{"compound": "(101)-oriented α-cristobalite SiO₂ with 4.9 single surface silanol groups per square nanometer", "system": "etch step (*O)3Si(SH) + HF(g) + H2O(g) → (*O)3SiF + H2O(g) + H2S(g) (HF replacing SH, with H2O as the proton's relay), cell area 1.63 nm²", "method": "transition-state theory on HSE06-D3(BJ)//r²SCAN+rVV10", "remark": "r2SCAN+rVV10 missed its lab check on barriers", "log10 of the rate constant of crossing the barrier in s⁻¹ (from the adsorbed state, 25 °C)": -11.1, "log10 of the rate constant of crossing the barrier in s⁻¹ (from the adsorbed state, 250 °C)": -1.3, "log10 of the rate constant of crossing the barrier in s⁻¹ (from the adsorbed state, 600 °C)": 3.9}